{"formula": "Ga₂TeSe", "sg": "P6̄m2, #187", "case": "at 2 GPa", "xc": "LDA", "cell volume per atom [Å3/atom]": 24.8}
{"formula": "Nb₃Zr₂C₂N₃", "sg": "R3m, #160", "case": "at 6 GPa", "xc": "r²SCAN+rVV10", "mean density of states in a window of roughly ±0.2 eV centred on EF [states/eV per atom]": 0.320}